DFT results

- In<sub>4</sub>Te<sub>2</sub>SeS (#156): PET-MAD-S 1.6+D3(BJ) (machine-learned potential) average volume per atom 31.3 Å^3/atom
- Mg<sub>2</sub>InGa<sub>3</sub>O<sub>8</sub> (#166), +0.8% biaxial strain in the (0001) plane: PBEsol average volume per atom 11.2 Å^3/atom